Calculated properties

compound & system & theory & remark & bond-projected interatomic force constant in Cartesian coordinates [eV/Å²] & portion of the band attributable to the stated motion [%] \\
\hline
AlN(101̄0) with NH₂ and H coadsorbed one per site on all first-layer Al and N atoms respectively & band of the N-C stretch of CH2 bonded to C and N (mixed with the N-C stretch of CH3 bonded to N; 2 modes per cell) at the reacting site after the step N-H* + Hf(NEtMe)4 → N-Hf(NEtMe)3* + HNEtMe, 0.9 nm² cell & r²SCAN+rVV10 & noisy force constants; the product may have lower forms & 18.3 & 38 \\